amorphous multicomponent oxide with In, Ga and Zn cations in a mole ratio of 5:1:3, O atom (bonded to 3 In and 1 Zn; 3.37 Å from the defect) at an O vacancy holding one H (charge -1; as H on metal; the missing O was bonded to 3 In and 1 Zn; nearest metals In at 1.6 Å, In at 2.0 Å, Zn at 2.1 Å, In at 2.7 Å and In at 3.4 Å) by LAK on r²SCAN geometries (remark: such values missed their lab check; a learned potential made the glass; it may ionize in a larger cell; metals trap two of the electrons, and in HSE06 such forms are almost never as stable as charge +1) → ¹⁷O quadrupole coupling constant (C_Q) -1.77 MHz
decomposition of surface-bound CH to surface-bound carbon and hydrogen atoms on aluminum/ruthenium-terminated RuAl(110) by harmonic transition-state theory on rev-vdW-DF2 (remark: this method missed its lab check on barriers) → lg(k_fwd/s⁻¹) at 200 °C 4.3, lg(k_fwd/s⁻¹) at 300 °C 5.9, lg(k_fwd/s⁻¹) at 400 °C 7.0, log₁₀(k_−1/s⁻¹), reverse step, per site with θ = 1 for each reacting adsorbate, T = 300 °C 4.8
reaction N2* → 2 N* on Mo/Si-terminated tetragonal MoSi2(110) by optB88-vdW//rev-vdW-DF2 (remark: not checked against measurements) → reaction energy with each species adsorbed separately -1.77 eV
N_O with added F near the a-Al2O3/a-InGaZnO4 interface, 0.2 Å deep in a-InGaZnO4, measured from interface 1 by TASK (remark: one site in one model; a metastable level in HSE06; includes a wider rearrangement of the stack; its depth differs with its charge; the same calculation in HSE06 missed its lab check) → (+2/+1) charge transition level above the VBM of amorphous InGaZnO4 1.11 eV
As on Ga's site with added H near the interface of Al2O3 on cation-terminated In0.5Ga0.5As(001), d = 0.6 Å into In0.5Ga0.5As, measured from interface 1 (Al2O3 on the upper, cation-terminated (001) face of In0.5Ga0.5As) by HSE06 hybrid DFT (remark: one site in one model; the passivant doesn't stay bonded at the defect; this method missed its lab check) → isotropic As-75 hyperfine coupling constant of the atom with the largest spin density, charge state 0 135.1 MHz
bare TiO2(110) in the rutile structure, ordered monolayer of the phosphonic acid C10H6F17O3P (R-PO(OH)2 → RPO3H* + H*, R = 1H,1H,2H,2H-perfluorodecyl, H* on a surface anion), grafting density 2.09 molecules/nm², 2 per simulation cell by rev-vdW-DF2 (remark: sensitive to the slab's thickness) → tail gauche bond count 0 per cell, mean number of adsorbate–substrate bonds 2 per molecule, mean bond length between adsorbate O and surface Ti 2.02 angstrom
reaction Ir(C2H4)2(acac)* → Ir(CH3C(O)CC(CH3)O)(C2H4)2* + H* on Ir(111) precovered with 6.2 CH3 per nm², 1.61 nm² cell, acac: acetylacetonate by RPBE//rev-vdW-DF2 (remark: it binds differently on the clean surface) → coverage-induced shift of the transition-state energy from its clean-surface value, both relative to the gas phase 3.33 eV
Al (Fm-3m), Cu-F pair (Cu on Al's site and F off-centre on a vacant Al site), 108-site supercell, 4.26 Å apart, on lattice sites 2.82 Å apart, sharing no host neighbours, F beside 3 Al by RPBE on rescaled r²SCAN geometries (remark: the same calculation in r2SCAN missed its lab check on indium's pairs in Cu and Ag; may include binding to the vacancy beside F; may not be converged with the k-mesh) → binding energy (positive for attraction) -0.001 eV
first intermediate in the aqueous cleavage of the Si-Si bond of SiH(OH)-Si on an edge of a ten-atom cage cut from silicon and capped with H, as on a (100) face (a cluster model of silicon) by HF2⁻ with NH4⁺, 3 further explicit waters, etchant at 1 mol/L, its parts already together, associative path; at this point: adduct by ωB97M-V/SMD//B3LYP-D4 → Wiberg bond order (WBO) of the silicon–silicon bond to the leaving group 0.76, IAO charge on the central Si atom 0.95 e, q_IAO(leaving Si) -0.14 e, Wiberg index of the Si–F bond just formed 0.37
densified a-SiO2, reaction Si-O + H2 → Si-H + H-O of one molecule with one Si-O bond, at one typical 1.62 Å bond of the attacked SiO4 unit, leaving O shared by 2 Si with a bond angle of 137°, product-state values by r²SCAN+rVV10 (remark: the glass is a bond-switching model) → interatomic distance from the attacked Si center to the leaving-group O 2.94 angstrom, Si–H distance (attacked atom to the molecule's attacking atom) 1.44 angstrom, H–H separation between the attacking and transferring atoms of the molecule 1.99 angstrom, distance between the leaving O and the transferred H 0.96 angstrom
RuO4 adsorbed on hydroxylated rutile SnO2(110), with 4.7 terminal OH and 4.7 bridging OH per nm², non-dissociative adsorption, θ = 0.78 nm⁻² by rev-vdW-DF2//r²SCAN+rVV10 (remark: not checked against measurements; depends on the slab's thickness) → adsorption energy E_ads (negative = exothermic) -0.34 eV
Ga2O3 in the amorphous phase, O atom (bonded to 3 Ga; 2.69 Å from the defect) at an O vacancy holding one H (charge +1; as H on metal; the missing O was bonded to 3 Ga; nearest metals Ga at 1.8 Å, Ga at 2.1 Å, Ga at 2.4 Å, Ga at 3.2 Å and Ga at 3.5 Å) by LAK on r²SCAN geometries (remark: such values missed their lab check; a learned potential made the glass) → ¹⁷O quadrupole coupling constant (C_Q) 4.44 MHz